Calculated properties

r²SCAN on HSE06 geometries predicts that C on O's site next to Ga on Zr's site in monoclinic ZrO2 (P21/c) (charge 0, spin 1/2, on the O site with 3 Zr at a mean 2.09 Å, about C1 symmetry, nucleus: Zr with 7 O at 2.04 to 2.35 Å, 3.32 Å from the atom with the most spin) (remark: this charge is never the stable one) has a ⁹¹Zr nuclear quadrupole coupling constant (NQCC) of 33.3 MHz and a net spin within the atom's Voronoi cell of 0.013 electrons.